Computed values

| Formula | Space group | Case | Theory | Remark | Result |
|---|---|---|---|---|---|
| tetragonal ZrInAl2 (100) | No. 119 | 4.0 Å thick layer | r2SCAN meta-GGA | - | work function 4.2 eV |
| orthorhombic LiSrP | No. 62 | - | mTASK | - | hole mass (harmonic mean over directions) 0.539 m_e |
| Al2NP | Pmc21 | O substituting for N, 1 in 16 | r2SCAN+D3(BJ)-ATM | - | substitution energy -0.9 eV |
| tetragonal LaAuZn2Ge (100) | No. 107 | 4.2 Å thick layer | r2SCAN+SOC | - | surface energy 1.2 J/m2 |
| trigonal Cu4Zn3Al2 (10-10) | No. 164 | 3.6 Å thick layer | r2SCAN+rVV10 | doubtful: it includes the strain energy of another functional's geometry | surface energy 1.7 J/m2 |
| orthorhombic ScZr7 (100) | No. 71 | 7.8 Å thick layer | GGA-PBEsol | - | density of states within about 0.2 eV of the Fermi level 1.392 states/eV per atom |
| orthorhombic Sc6GaAl | No. 38 | - | GGA-PBEsol | - | density of states within about 0.4 eV of the Fermi level 1.332 states/eV per atom |
| triclinic Li2Sn2Se3 | No. 2 | substitutional Na on the Li site (Na_Li), 1/10 substitution | HSE06 hybrid DFT | doubtful: it includes the strain energy of another functional's geometry | substitution energy 0.5 eV |
| hexagonal Y3AuAl3Si2 (10-10) | No. 189 | 12.0 Å thick layer | SevenNet-l3i5 (machine-learned potential) | - | surface energy 1.1 J/m2 |
| tetragonal SrRuIrSi2 (100) | No. 119 | 6.2 Å thick layer | HSE06 hybrid DFT | - | calculated band gap 0.0 eV |
| trigonal Na2ZrF6 | No. 162 | neutral Na self-interstitial (Na_i), 27-atom cell, μ_i = μ_i(pure element) | GGA-PBEsol | - | formation energy 1.1 eV |
| Ba3Ca3AsP5 | R3 | - | MACE-MPA-0 (machine-learned potential) | - | volume 29 Å³/atom |
| tetragonal Ba2Ag3Al4Sn | No. 115 | neutral vacancy on the Al sublattice (V_Al) (site 1 of 3), 30-atom cell, μ_i = μ_i(pure element) | SevenNet-l3i5 (machine-learned potential) | - | formation energy 0.9 eV |
| orthorhombic VTe4 | No. 66 | neutral vacancy on the vanadium sublattice (v_V), periodic cell with 30 atoms | r2SCAN meta-GGA | - | mean outward shift of the defect site's first shell of neighbours -0.034 Å; largest shift of a host atom 0.447 Å |
| hexagonal MoPt5 | No. 189 | - | r2SCAN meta-GGA | - | density of states within about 0.4 eV of the Fermi level 0.985 states/eV per atom |
| monoclinic Ag2PdF4 | No. 14 | - | DFT-LDA | - | calculated band gap 0.8 eV |